r2SCAN predicts that an O atom (neighbours Zn at 2.05 Å (which has 4 O), In at 2.15 Å (6 O), In at 2.21 Å (5 O), In at 2.27 Å (6 O); 2.4 Å from the defect) at an O vacancy (charge +2; the missing O was bonded to 4 In; nearest metals In at 2.2 Å, In at 2.4 Å, In at 2.4 Å, In at 2.4 Å and Zn at 3.6 Å) in amorphous In-Ga-Zn oxide (In:Ga:Zn = 5:1:3) (remark: not checked against measurements; a learned potential made the glass; without the cell's charged background, about 0.2 eV higher per unit of positive charge; with the core hole its sign may differ) has an initial-state contribution to the O 1s binding energy shift from the average over O atoms in the defect-free film of 0.42 eV and an initial-state chemical shift of the O 1s XPS binding energy from the same atom's defect-free value of 0.72 eV.